Crystal & Case & Theory & Remark & Result \\
\hline
Zr at the Σ5 (001) twist grain boundary in bcc Mo & one impurity atom per 0.99 nm² & RPBE & the same calculation in r2SCAN missed its lab check & segregation energy at the most stable site, relative to a substitutional site in bulk Mo (negative = favorable segregation) -0.55 eV \\
V at the coincidence interface of Mo(110) with O-terminated α-quartz SiO2(0001) & one solute atom per 1.19 nm², matched at 17:6 surface cells, rotated by 4.7°, SiO2 strained by -0.9% and -4.3% & PBEsol & not checked against measurements; an idealized interface, with no sites tried inside the SiO2; the partner has distorted & segregation energy at the most stable site, relative to a substitutional site in bulk Mo (negative = favorable segregation) -0.55 eV \\
Ru segregant at the N-terminated Mo(110)/WC-type TaN(0001) coincidence interface & one solute per 1.05 nm² of interface, lattice-matched at 15:14 surface cells with a 0.4° twist, mismatch strain of 1.4% and -0.7% taken up by TaN & PBEsol & not checked against measurements; an idealized interface, with no sites tried inside the TaN & segregation energy at the most stable site, relative to a substitutional site in bulk Mo (negative = favorable segregation) -0.64 eV \\
interfacial Pd in the Mo(110)/Si$_{3}$N$_{4}$(0001) coincidence interface (beta polymorph of Si$_{3}$N$_{4}$) & substituting at the most open Mo lattice site, areal density one solute per 1.05 nm², 15:2 cell matching, rotation angle 19.5°, Si$_{3}$N$_{4}$ in-plane strains of 3.6% and 1.5% & r²SCAN & not checked against measurements; an idealized interface, with no sites tried inside the Si3N4 & solute binding energy relative to a substitutional site in bulk Mo, negative if bound -1.03 eV \\
Ga at the coincidence interface of Mo(110) with Ti-terminated TiN(111) & substituting on the most open Mo site, one solute atom per 0.98 nm², matched at 14:13 surface cells, rotated by 0.8°, TiN strained by 0.2% and -2.7% & r²SCAN & not checked against measurements; an idealized interface, with no sites tried inside the TiN & solute binding energy relative to a substitutional site in bulk Mo, negative if bound -0.27 eV \\